DFT results

Compound; Symmetry; Case; observed; Functional; Result
AlCoCu; F4̄3m; -; -; DFT-PBEsol; formation energy 0.24 eV per atom
B2 ruthenium aluminide; -; -; formation enthalpy -120 kJ/mol; DFT-PBEsol; formation energy -0.62 eV per atom
Sc3InN4; P4/mmm; (110) surface, 6.8 Å film; -; HSE06+D3(BJ)-ATM; theoretical smallest direct gap 1.996 eV
fluorite-type cobalt disilicide; Fm3̄m; -; -; PW91; "density of states within about 0.2 eV of the Fermi level 0.339 states/eV per atom; mean Fermi velocity 7.540 10⁵ m/s"